Task: estimate the PBEsol+DMFT result for Rh3Pt5 (I4/mmm).
Answer: max. long-lived d moment (PM state) 0.230 Bohr magnetons and maximum instantaneous local moment of a d shell 1.315 Bohr magnetons

Q: What does HISS give for the (100) surface of Sc4CS3 (I4/mmm) (7.6 Å thin film)?
A: The work function is 2.57 eV.

Task: estimate the TM result for the (11-20) surface of MgO (P6_3mc) (4.9 Å thin film).
Answer: IP 5.33 eV
Experiment gives MgO (Fm-3m) an ionisation energy of 9.1 eV (UPS).

Q: What does r2SCAN+D3(BJ) give for InSbCl6 (P312)?
A: The lattice parameter a is 6.601 Å and the c lattice constant is 6.031 Å.

Task: estimate the HISS result for the (100) surface of GdRu4Sn6 (I-42m) (10.2 Å thin film) (remark: doubtful: it includes the strain energy of another functional's geometry).
Answer: surface energy per unit area 1.65 J/m^2

Task: estimate the DFT-LDA result for Cd2Zn2Se3Te (C2) (remark: doubtful: it includes the strain energy of another functional's geometry).
Answer: formation energy per atom -0.53 eV per atom

Task: estimate the r2SCAN+D3(BJ) result for Sb2SnTeSe4 (P1).
Answer: electron effective mass 0.82 m₀

Task: estimate the HSE result for the (001) surface of FeAu4 (I4/mmm) (9.9 Å thin film) (remark: doubtful).
Answer: work function 4.98 eV

Q: What does OFR2 give for a gold dopant on a ruthenium site (Au(Ru)) in Nb6MoRu (I4/mmm) (1/4 substitution)?
A: The density of states N(E) averaged over approximately EF ± 0.4 eV is 0.758 states/eV per atom.

Task: estimate the r2SCAN+rVV10 result for an indium dopant on a cobalt site (In(Co)) in Co2AlSi2 (P-3m1) (1/12 substitution).
Answer: substitution energy E_sub 3.90 eV

Task: estimate the r²SCAN result for Ge substituting for Au in Au3Cu (Pm-3m) (1 in 24).
Answer: density of states N(E) averaged over approximately EF ± 0.4 eV 0.300 states/eV per atom

Task: estimate the r²SCAN result for Zr substituting for Hf in HfTi4NbN6 (P4mm) (1 in 4) (remark: doubtful).
Answer: substitution energy E_sub 0.11 eV

Q: What does r2SCAN+SOC give for a niobium dopant on a vanadium site (Nb(V)) in Ti2VMo5 (I4/mmm) (1/4 substitution)?
A: The density of states N(E) averaged over approximately EF ± 0.4 eV is 1.006 states/eV per atom.

Q: What does HISS give for neutral antisite tin on the selenium sublattice (Sn(Se)) in K2SnSeTe (P-1) (30-site supercell)?
A: The computed maximum bandgap in the neighbourhood of the Fermi energy is 0.914 eV and the computed HOMO-LUMO gap is 0.914 eV.

Q: What does r2SCAN+rVV10 give for a bismuth dopant on a silicon site (Bi(Si)) (site 1 of 2) in Y2Si2O7 (P2_1/m) (1/8 substitution)?
A: The total spin magnetic moment of the cell is 1 Bohr magnetons and the largest single-site spin moment (m_max) is 0.240 Bohr magnetons.

Q: What does HSE give for In substituting for Ag (site 2 of 2) in Ag3PSe4 (Pmn21) (1 in 12)?
A: The computed maximum bandgap in the neighbourhood of the Fermi energy is 1.374 eV and the computed HOMO-LUMO gap is 1.374 eV.

Q: What does PET-OMat-S (machine-learned potential) give for the (101) surface of FeNi5 (P4/mmm) (11.9 Å thin film)?
A: The surface energy per unit area is 2.37 J/m^2.

Task: estimate the GGA-PBEsol result for the (110) surface of HfCu2In (Fm-3m) (4.5 Å thin film).
Answer: work function 4.25 eV

Q: What does HSE12 give for a (110)-oriented film of Sc2PdCu2 (roughly 12 angstroms thick, using the ordered phase's crystallographic axes, outermost copper atoms replaced by gold)?
A: The work function is 3.91 eV.

Q: What does HSE give for a neutral vacant potassium site (Vac(K)) (18-fold site) in K3Au3As2 (R-3m) (32-atom cell, μi = μi(pure element)) (remark: doubtful: it includes the strain energy of another functional's geometry)?
A: The formation energy is 2.12 eV.

Q: What does rev-vdW-DF2 give for the (110) surface of ordered In0.5Al0.5Bi (I-42d) (7.0 Å thin film) (remark: doubtful: the gap is so narrow that the bands may be crossed or inverted)?
A: The computed minimum direct band gap is 0.359 eV.

Q: What does HSE give for the (100) surface of Cu2HgSiS4 (I-42m) (8.1 Å thin film)?
A: The work function is 6.29 eV.

Task: estimate the PBE0-1/3 result for a neutral vacant silver site (Vac(Ag)) in KAgCl3 (C2/c) (30-site supercell) (remark: doubtful).
Answer: total spin magnetic moment of the cell 1 Bohr magnetons and largest single-site spin moment (m_max) 0.321 Bohr magnetons

Task: estimate the DFT-LDA result for Ga6TeSe5 (P3m1).
Answer: computed maximum bandgap in the neighbourhood of the Fermi energy 0.505 eV and computed HOMO-LUMO gap 0.505 eV

Q: What does SG4 give for Y2Pd2Cu3 (C2/m) (remark: doubtful: it includes the strain energy of another functional's geometry)?
A: The formation energy per atom is -0.47 eV per atom.

Q: What does vdW-DF-C09 give for LaIrIn4 (Pmma) (remark: doubtful: it includes the strain energy of another functional's geometry)?
A: The formation energy per atom is -0.39 eV per atom.

Task: estimate the HSE result for Ba3Sr3Ir3Al2Ga (Cm).
Answer: volume per atom 35.1 Å^3/atom

Task: estimate the r2SCAN+SOC result for a neutral O vacancy in Lu2O2Se (P63/mmc) (30-atom cell).
Answer: computed maximum bandgap in the neighbourhood of the Fermi energy 1.284 eV and computed HOMO-LUMO gap 1.284 eV

Task: estimate the GGA-PBEsol result for the (11-20) surface of Pt2NiSi4 (R-3m) (9.4 Å film).
Answer: surface energy per unit area 1.48 J/m^2

Task: estimate the r²SCAN result for the (100) surface of Rh3GeBi2 (Cmc2_1) (5.8 Å thin film).
Answer: density of states N(E) averaged over approximately EF ± 0.2 eV 0.644 states/eV per atom

Task: estimate the TM result for the (100) surface of CaHfIr (P4/nmm) (4.5 Å thin film) (remark: doubtful: it includes the strain energy of another functional's geometry).
Answer: surface energy per unit area 1.27 J/m^2

Task: estimate the GGA-PBEsol result for Mo substituting for Fe (8-fold site) in Ti3VFe4 (P4/mmm) (1 in 16).
Answer: substitution energy E_sub 0.93 eV